GaPt₂Y, thin (10-10)-oriented layer, about 11 Å thick (on the ordered crystal's own axes), with Au for the outermost Pt / PBEsol / E_vac − E_F 3.74 eV
UPtAl (P-62m), (10-10) surface, 17.8 Å film / r2SCAN / E_vac − E_F 3.09 eV
L10 NiCo(1 1 0) surface, 6.9 Å film / LDA / E_vac − E_F 5.12 eV
orthorhombic Zn₂Pd₅Si(1 0 0) surface (No. 55), 5.4 Å film / HSE06 / E_vac − E_F 4.29 eV
La₂C₂O, thin (010)-oriented layer, about 9 Å thick (on the ordered crystal's own axes), with N for the outermost C / HISS / E_vac − E_F 1.63 eV
Ti3Ir2NiIn2Al, (010) film, about 13 Å thick (on the ordered crystal's own axes), with Pb for the outermost In / r2SCAN / E_vac − E_F 4.23 eV
tetragonal InFe₂Ti(1 1 0) surface (No. 123), 8.5 Å film / LDA / E_vac − E_F 4.67 eV
rhombohedral ZnCa(11-20) surface (No. 166), 8.7 Å film / HSEsol / E_vac − E_F 3.24 eV
orthorhombic AlRu₆Ti₅(0 0 1) surface (No. 71), 19.3 Å film / PBEsol / E_vac − E_F 4.67 eV
Al₇Ga₂W₂, thin (010)-oriented layer, about 12 Å thick (on the ordered crystal's own axes), with Cd for the outermost Ga / r2SCAN / E_vac − E_F 3.50 eV
orthorhombic GaZn₂CuSr(1 0 0) surface (No. 44), 8.5 Å film / vdW-DF3-opt1 / E_vac − E_F 3.63 eV
hexagonal CuSrGe(11-20) surface (No. 187), 6.2 Å film / PBEsol / E_vac − E_F 3.28 eV
hexagonal Zn₃PdY₃Ge₂(10-10) surface (No. 189), 17.8 Å film / HSE06 / E_vac − E_F 3.04 eV
tetragonal IrCa₄(0 0 1) surface (No. 141), 6.1 Å film / vdW-DF3-opt2 / E_vac − E_F 3.10 eV
orthorhombic NiLaGe₂(0 0 1) surface (No. 62), 10.5 Å film / HSE06 / E_vac − E_F 3.81 eV
Pd6AuZn2 (Fmmm), (001) surface, 12.0 Å film / HSE06 / E_vac − E_F 4.89 eV
Fe3Pt2Pd (P4/mmm), (101) surface, 10.4 Å film / MS-PBEl / E_vac − E_F 4.41 eV
rhombohedral ordered InP₀.₈As₀.₂(11-20) surface (No. 166), 5.8 Å film / HISS / E_vac − E_F 4.95 eV
tetragonal Ag₂Pd₅Sc(1 0 0) surface (No. 139), 8.0 Å film / HSE06 / E_vac − E_F 4.52 eV
cubic PdPtCa₂(1 1 0) surface (No. 225), 7.3 Å film / r²SCAN+SOC / E_vac − E_F 3.32 eV
tetragonal AlCoIrTi(1 1 0) surface (No. 99), 6.4 Å film / SG4 / E_vac − E_F 4.72 eV
TiSbSe₄, neutral vacancy on the antimony sublattice in a sheet, 36-atom cell / HSE06 / E_vac − E_F 5.70 eV
tetragonal Mo₈V(1 0 0) surface (No. 139), 9.3 Å film / r²SCAN+SOC / E_vac − E_F 3.98 eV
ZrTi6Sb6 (P6/mmm), (10-11) surface, 12.9 Å film / HSE06 / E_vac − E_F 4.05 eV